## RbScO2 in P6_3/mmc
DD-RSH-CAM with spin-orbit coupling results
calculated lowest direct band-to-band transition energy minus band gap in DD-RSH-CAM: 0.52 eV

## ZnC4O4·2H2O in C2/c
DD-RSH-CAM with spin-orbit coupling results
calculated lowest direct band-to-band transition energy minus band gap in DD-RSH-CAM: 0.03 eV